B2 Mo2 O9 (Pm) was studied in the RPA on formation and cohesion (on r2SCAN's orbitals), where its E_coh (RPA) equals 5.64 eV atom⁻¹ and its energy of formation from the elements within the RPA equals -2.11 eV atom⁻¹. Within the RPA on formation and cohesion (on r2SCAN's orbitals), half-Heusler TiIrAs (F-43m) is found to have an E_coh (RPA) of 5.74 eV atom⁻¹. Within the RPA on formation and cohesion (on r2SCAN's orbitals), Os5 Sc1 Ta3 Zr1 (R3m) is found to have an E_coh (RPA) of 8.16 eV atom⁻¹. ordered MgTe0.25Se0.75 (R3m) was studied in the RPA on formation and cohesion (on r2SCAN's orbitals), where its E_coh (RPA) equals 3.25 eV atom⁻¹ and its energy of formation from the elements within the RPA equals -1.40 eV atom⁻¹. In1 Sc2 (P63/mmc) was studied in the RPA on formation and cohesion (on r2SCAN's orbitals), where its E_coh (RPA) equals 3.83 eV atom⁻¹. Hf3NbH8 (Pm-3m) was studied in the RPA on formation and cohesion (on r2SCAN's orbitals), where its E_coh (RPA) equals 4.07 eV atom⁻¹ and its energy of formation from the elements within the RPA equals -0.35 eV atom⁻¹. Within the RPA on formation and cohesion (on r2SCAN's orbitals), ordered Hf0.5Zr0.5Pd3 (R-3m) is found to have an E_coh (RPA) of 5.10 eV atom⁻¹. Within the RPA on formation and cohesion (on r2SCAN's orbitals), Hf1 O6 Ru1 Sr2 (I4/m) is found to have an E_coh (RPA) of 5.86 eV atom⁻¹ and an energy of formation from the elements within the RPA of -2.79 eV atom⁻¹. As1 B2 (Fddd) was studied in the RPA on formation and cohesion (on r2SCAN's orbitals), where its E_coh (RPA) equals 4.82 eV atom⁻¹ and its energy of formation from the elements within the RPA equals -0.15 eV atom⁻¹. titanium silicocarbide (Ti3SiC2) (P63/mmc) was studied in the RPA on formation and cohesion (on r2SCAN's orbitals), where its E_coh (RPA) equals 6.27 eV atom⁻¹. Within the RPA on formation and cohesion (on r2SCAN's orbitals), C4 N3 Zr8 (C2/m) is found to have an E_coh (RPA) of 7.36 eV atom⁻¹. C15b ZrCu5 was studied in the RPA on formation and cohesion (on r2SCAN's orbitals), where its E_coh (RPA) equals 3.83 eV atom⁻¹. Within the RPA on formation and cohesion (on r2SCAN's orbitals), NaCl-type tin(II) selenide is found to have an E_coh (RPA) of 3.27 eV atom⁻¹. Experimentally, SnSe (Pnma) has a cohesive energy of 619 kJ/mol, or 3.21 eV per atom (heats of formation). Within the RPA on formation and cohesion (on r2SCAN's orbitals), Al4 Fe7 Ge6 (Im-3m) is found to have an E_coh (RPA) of 3.97 eV atom⁻¹ and an energy of formation from the elements within the RPA of -0.11 eV atom⁻¹. Within the RPA on formation and cohesion (on r2SCAN's orbitals), C2 F5 N2 Sb1 (Cmcm) is found to have an E_coh (RPA) of 4.10 eV atom⁻¹ and an energy of formation from the elements within the RPA of -1.09 eV atom⁻¹. Ca1 In2 (Fd-3m) was studied in the RPA on formation and cohesion (on r2SCAN's orbitals), where its E_coh (RPA) equals 2.51 eV atom⁻¹. Within the RPA on formation and cohesion (on r2SCAN's orbitals), O12 Y4 Zr3 (P-1) is found to have an E_coh (RPA) of 7.24 eV atom⁻¹. NASICON-type lithium titanium phosphate was studied in the RPA on formation and cohesion (on r2SCAN's orbitals), where its E_coh (RPA) equals 5.47 eV atom⁻¹. Within the RPA on formation and cohesion (on r2SCAN's orbitals), Fe5 Sn1 (P-3m1) is found to have an E_coh (RPA) of 4.06 eV atom⁻¹. Within the RPA on formation and cohesion (on r2SCAN's orbitals), Zr4IrSi4 (C2/m) is found to have an E_coh (RPA) of 6.42 eV atom⁻¹. LiNbO3-type lithium tantalate was studied in the RPA on formation and cohesion (on r2SCAN's orbitals), where its E_coh (RPA) equals 6.27 eV atom⁻¹ and its energy of formation from the elements within the RPA equals -2.90 eV atom⁻¹. In experiments on LiTaO3 (R3c), the formation enthalpy is -1419.2 kJ/mol (hexagonal, 298 K). Within the RPA on formation and cohesion (on r2SCAN's orbitals), Rh1 Sb1 Y1 (P-62m) is found to have an E_coh (RPA) of 5.33 eV atom⁻¹ and an energy of formation from the elements within the RPA of -1.11 eV atom⁻¹. Al2S3 (Pnma) was studied in the RPA on formation and cohesion (on r2SCAN's orbitals), where its E_coh (RPA) equals 4.28 eV atom⁻¹ and its energy of formation from the elements within the RPA equals -1.35 eV atom⁻¹. Experiment gives Al2S3 (P61) a cohesive energy of 4.59 eV per atom (heats of formation) and a formation enthalpy of -172.9 kcal/mol (298 K, combustion microbomb calorimetry). Within the RPA on formation and cohesion (on r2SCAN's orbitals), Ge6 Rh7 Y4 (Cmmm) is found to have an E_coh (RPA) of 5.59 eV atom⁻¹ and an energy of formation from the elements within the RPA of -0.90 eV atom⁻¹.